First-principles data

| Compound | System | Method | Remark | Result |
|---|---|---|---|---|
| gaseous Zr(SiCl3)Cl3 | name: trichloro(trichlorosilyl)zirconium | G0W0@ωB97X-D3(BJ)//ωB97X-D3(BJ) | not checked against measurements | binding energy of occupied level 7 (counted from the highest, with levels of like energy grouped) 13.7 eV; binding energy of occupied level 8 (counted from the highest, with levels of like energy grouped) 13.7 eV; binding energy of occupied level 9 (counted from the highest, with levels of like energy grouped) 14.1 eV; binding energy of occupied level 10 (counted from the highest, with levels of like energy grouped) 14.6 eV; binding energy of occupied level 11 (counted from the highest, with levels of like energy grouped) 17.5 eV; binding energy of occupied level 12 (counted from the highest, with levels of like energy grouped) 25.1 eV |
| gaseous Ge(OH)4 | name: tetrahydroxygermane | G0W0@ωB97X-D3(BJ)//ωB97X-D3(BJ) | - | binding energy of occupied level 7 (counted from the highest, with levels of like energy grouped) 17.6 eV; binding energy of occupied level 8 (counted from the highest, with levels of like energy grouped) 19.9 eV |
| gaseous HfCl2(OiPr) | name: dichloro(isopropoxo)hafnium | G0W0@ωB97X-D3(BJ)//ωB97X-D3(BJ) | not checked against measurements | binding energy of occupied level 7 (counted from the highest, with levels of like energy grouped) 13.5 eV; binding energy of occupied level 8 (counted from the highest, with levels of like energy grouped) 14.2 eV; binding energy of occupied level 9 (counted from the highest, with levels of like energy grouped) 14.3 eV; binding energy of occupied level 10 (counted from the highest, with levels of like energy grouped) 15.4 eV; binding energy of occupied level 11 (counted from the highest, with levels of like energy grouped) 16.0 eV; binding energy of occupied level 12 (counted from the highest, with levels of like energy grouped) 16.9 eV |
| gaseous TaHCl2 | name: dichlorohydridotantalum | G0W0@ωB97X-D3(BJ)//ωB97X-D3(BJ) | not checked against measurements | binding energy of occupied level 7 (counted from the highest, with levels of like energy grouped) 13.3 eV; binding energy of occupied level 8 (counted from the highest, with levels of like energy grouped) 14.5 eV; binding energy of occupied level 9 (counted from the highest, with levels of like energy grouped) 25.1 eV |
| gaseous SiEtCl3 | name: trichloro(ethyl)silane | G0W0@ωB97X-D3(BJ)//ωB97X-D3(BJ) | - | binding energy of occupied level 7 (counted from the highest, with levels of like energy grouped) 13.8 eV; binding energy of occupied level 8 (counted from the highest, with levels of like energy grouped) 14.6 eV; binding energy of occupied level 9 (counted from the highest, with levels of like energy grouped) 15.5 eV; binding energy of occupied level 10 (counted from the highest, with levels of like energy grouped) 16.2 eV; binding energy of occupied level 11 (counted from the highest, with levels of like energy grouped) 17.6 eV |
| gaseous Mo(CO)5(NMe3) | name: pentacarbonyl(trimethylamine)molybdenum | G0W0@ωB97X-D3(BJ)//ωB97X-D3(BJ) | not checked against measurements | binding energy of occupied level 7 (counted from the highest, with levels of like energy grouped) 14.1 eV; binding energy of occupied level 8 (counted from the highest, with levels of like energy grouped) 14.6 eV; binding energy of occupied level 9 (counted from the highest, with levels of like energy grouped) 14.8 eV; binding energy of occupied level 10 (counted from the highest, with levels of like energy grouped) 15.1 eV; binding energy of occupied level 11 (counted from the highest, with levels of like energy grouped) 15.4 eV; binding energy of occupied level 12 (counted from the highest, with levels of like energy grouped) 15.6 eV |
| gaseous ScOBr | name: bromooxoscandium | G0W0@ωB97X-D3(BJ)//ωB97X-D3(BJ) | not checked against measurements | binding energy of occupied level 7 (counted from the highest, with levels of like energy grouped) 25.8 eV; binding energy of occupied level 8 (counted from the highest, with levels of like energy grouped) 39.2 eV |
| gaseous CoCl(NH2) | name: amidochlorocobalt | G0W0@ωB97X-D3(BJ)//ωB97X-D3(BJ) | not checked against measurements | binding energy of occupied level 7 (counted from the highest, with levels of like energy grouped) 11.2 eV; binding energy of occupied level 8 (counted from the highest, with levels of like energy grouped) 11.7 eV; binding energy of occupied level 9 (counted from the highest, with levels of like energy grouped) 11.8 eV; binding energy of occupied level 10 (counted from the highest, with levels of like energy grouped) 12.0 eV; binding energy of occupied level 11 (counted from the highest, with levels of like energy grouped) 12.3 eV; binding energy of occupied level 12 (counted from the highest, with levels of like energy grouped) 13.1 eV |
| gaseous Rh(acac)(CO) | name: (acetylacetonato)(carbonyl)rhodium | G0W0@ωB97X-D3(BJ)//ωB97X-D3(BJ) | not checked against measurements | binding energy of occupied level 7 (counted from the highest, with levels of like energy grouped) 11.5 eV; binding energy of occupied level 8 (counted from the highest, with levels of like energy grouped) 12.8 eV; binding energy of occupied level 9 (counted from the highest, with levels of like energy grouped) 13.3 eV; binding energy of occupied level 10 (counted from the highest, with levels of like energy grouped) 13.8 eV; binding energy of occupied level 11 (counted from the highest, with levels of like energy grouped) 14.0 eV; binding energy of occupied level 12 (counted from the highest, with levels of like energy grouped) 14.5 eV |
| gaseous RhBr | name: rhodium monobromide | G0W0@ωB97X-D3(BJ)//ωB97X-D3(BJ) | not checked against measurements | binding energy of occupied level 7 (counted from the highest, with levels of like energy grouped) 11.0 eV; binding energy of occupied level 8 (counted from the highest, with levels of like energy grouped) 11.3 eV; binding energy of occupied level 9 (counted from the highest, with levels of like energy grouped) 11.8 eV; binding energy of occupied level 10 (counted from the highest, with levels of like energy grouped) 12.2 eV; binding energy of occupied level 11 (counted from the highest, with levels of like energy grouped) 22.4 eV |
| gaseous Zr(SiH3)(NMe2)3 | name: tris(dimethylamido)(silyl)zirconium | G0W0@ωB97X-D3(BJ)//ωB97X-D3(BJ) | not checked against measurements | binding energy of occupied level 7 (counted from the highest, with levels of like energy grouped) 14.0 eV; binding energy of occupied level 8 (counted from the highest, with levels of like energy grouped) 15.2 eV; binding energy of occupied level 9 (counted from the highest, with levels of like energy grouped) 15.5 eV; binding energy of occupied level 10 (counted from the highest, with levels of like energy grouped) 15.6 eV; binding energy of occupied level 11 (counted from the highest, with levels of like energy grouped) 16.1 eV; binding energy of occupied level 12 (counted from the highest, with levels of like energy grouped) 16.3 eV |
| gaseous ZrCp(NH2)3 | name: triamido(cyclopentadienyl)zirconium | G0W0@ωB97X-D3(BJ)//ωB97X-D3(BJ) | not checked against measurements | binding energy of occupied level 7 (counted from the highest, with levels of like energy grouped) 13.4 eV; binding energy of occupied level 8 (counted from the highest, with levels of like energy grouped) 13.8 eV; binding energy of occupied level 9 (counted from the highest, with levels of like energy grouped) 15.4 eV; binding energy of occupied level 10 (counted from the highest, with levels of like energy grouped) 17.6 eV; binding energy of occupied level 11 (counted from the highest, with levels of like energy grouped) 18.0 eV; binding energy of occupied level 12 (counted from the highest, with levels of like energy grouped) 22.5 eV |